α-quartz silicon dioxide, germanium-fluorine pair ($\mathrm{Ge_{Si}}$–$\mathrm{F_{i}}$), charge 0, spin 1/2, about C1 symmetry, nucleus: Ge with 4 O at 1.72 to 1.97 Å and 1 F at 1.82 Å, part of the defect, 1.97 Å from the atom with the most spin by HSE06 hybrid DFT (remark: HSE06, which gave the structure, may spread the hole too far; the isotropic part lacks core polarization) => ⁷³Ge A-tensor principal component with the smallest absolute value 11.0 MHz, intermediate-magnitude principal value of the ⁷³Ge hyperfine tensor 11.2 MHz, germanium-73 hyperfine interaction along the principal axis of strongest coupling 12.7 MHz
amorphous InGaZnO4 of low density (5.53 g/cm³), Zn atom (bonded to 4 O at 1.86 to 2.06 Å), defect-free, quenched sample 6 by r2SCAN meta-GGA (remark: such values missed their lab check; a learned potential made the glass) => ⁶⁷Zn quadrupolar coupling constant C_Q -23.7 MHz, quadrupole asymmetry parameter η 0.59